{"formula": "AcAlS3", "sg": "C2/m", "case": "As_{S} center (next to 2 Al), 1 in 18", "xc": "r²SCAN", "substitution energy E_sub [eV]": 2.9}
{"formula": "Bi5SbS3Te6", "case": "As_{Te} center (site 2 of 6) in a sheet, 1 in 12", "xc": "r²SCAN", "remark": "doubtful: the cells may differ in a second way, such as a distortion that only some of them made, so their differences needn't come from the stated change", "substitution energy E_sub [eV]": 1.1}
{"formula": "Ca5Ir3O12", "sg": "P-62m", "case": "Mn_{Ir} center, 1 in 6", "xc": "r²SCAN", "remark": "doubtful: the cells may be in different spin or electronic states, so their differences needn't come from the stated change", "substitution energy E_sub [eV]": -4.2}
{"formula": "Sr4Cu3Ga", "sg": "Pmm2", "case": "Sn_{Cu} center (site 2 of 3), 1 in 12", "xc": "r2SCAN+SOC", "remark": "doubtful: it includes the strain energy of another functional's geometry", "substitution energy E_sub [eV]": -1.5}